Simulation summary

We ran a mean-field microkinetic model on RPBE//rev-vdW-DF2 (worse than guessing on published processes) on Mo deposition on an Mo(110) substrate by thermal ALD with sequential exposures to MoF5 and then H2O (doses: 10 Pa for 2 s then 100 Pa for 10 s, with 5 s purges) (remark: this model missed its lab check; saturation is unsure, as dense layers rebuild the surface; no growth of Mo; that may be false, as this functional puts deposition too far uphill) and found that its net Mo growth per cycle (100 °C) is 0.00 atoms/nm², its net Mo growth per cycle (200 °C) is 0.00 atoms/nm² and its net Mo growth per cycle (300 °C) is -0.012 atoms/nm². We ran a mean-field microkinetic model on r2SCAN+rVV10//rev-vdW-DF2 (worse than guessing on published processes) on the thermal ALD cycle MoBr4 → purge → SiHCl3 → purge → H2 → purge for MoSi2 on Si-terminated MoSi2(112) of the tetragonal phase (doses: 10 Pa for 2 s then 100 Pa for 10 s then 100 Pa for 10 s, with 5 s purges) (remark: this model missed its lab check; growth from the precursor alone may be false; no growth of MoSi2; that may be false, as this functional puts deposition too far uphill) and found that its net Mo growth per cycle (100 °C) is 0.00 atoms/nm², its net Si growth per cycle (100 °C) is 0.00 atoms/nm², its net Mo growth per cycle (200 °C) is 0.00 atoms/nm² and its net Si growth per cycle (200 °C) is 0.00 atoms/nm². We ran a mean-field microkinetic model on optB88-vdW//rev-vdW-DF2 (worse than guessing on published processes) on thermal ALD of Mo3Si on Si-terminated Mo3Si(110) from MoH2Cp2, then SiH2I2 (doses: 10 Pa for 2 s then 100 Pa for 10 s, with 5 s purges) (remark: this model missed its lab check; growth from the precursor alone may be false; the model has no sink for the precursor's carbon, so any that stays limits growth; some by-products' volatility is assumed; no growth of Mo3Si, with solid SiC favoured; that may be false, as this functional puts deposition too far uphill) and found that its net Mo growth per cycle (400 °C) is 0.014 atoms/nm² and its net Si growth per cycle (400 °C) is 0.028 atoms/nm².